DFT results

PBE0 gives CuAgAl2Te4 [I-4] a ΔE_mix vs. I-42d CuAlTe2 and I-42d AgAlTe2 of 6.06 meV per atom.